Calculated properties

r2SCAN+rVV10 with HSE06 band edges predicts that Pm-3m RbGeI3(110) on F-43m BAs(110) has a valence offset (film less substrate) of 0.490 eV and a conduction offset (film less substrate) of -0.906 eV.
r2SCAN+rVV10 gives the Cu(001)/PbWO4(101) interface a spacing of 2.11 Å.